## LiCu2F5 (Cmcm), +2.4% uniaxial strain along [001]
PBEsol results
lattice constant a: 3.805 Å
lattice parameter b: 10.24 Å
c-axis length: 9.956 Å
crystal density: 3.920 g/cc
average nearest-neighbour interatomic distance: 1.919 Å
shortest bond length from F to its first coordination sphere: 1.891 Å

## hexagonal lanthanum(III) oxide (P-3m1), ε_biax = -3% in the (0001) plane
PBEsol results
lattice constant a: 3.787 Å
c-axis length: 6.269 Å
crystal density: 6.946 g/cc
average nearest-neighbour interatomic distance: 2.374 Å
shortest bond length from O to its first coordination sphere: 2.299 Å
maximum first-shell O–neighbour separation r_max: 2.676 Å
observed: unstrained La2O3 (P-3m1): density 6.51 g/cm³ (theoretical full density); unstrained La2O3 (hexagonal, P-3m1): a = 3.938, c = 6.136 Å

## TaWAs2 (Pmm2), -0.5% uniaxial strain along [001]
PBEsol results
lattice constant a: 3.351 Å
lattice parameter b: 3.403 Å
c-axis length: 5.770 Å
crystal density: 12.99 g/cc
average nearest-neighbour interatomic distance: 2.567 Å
shortest bond length from Ta to its first coordination sphere: 2.582 Å

## NdNi3C (Pm-3m), at 4.5 gigapascals
PBEsol results
lattice constant a: 3.932 Å
crystal density: 9.078 g/cc
average nearest-neighbour interatomic distance: 2.129 Å
shortest bond length from Nd to its first coordination sphere: 2.780 Å
maximum first-shell Nd–neighbour separation r_max: 2.780 Å
ΔV/V_0: -2.479 %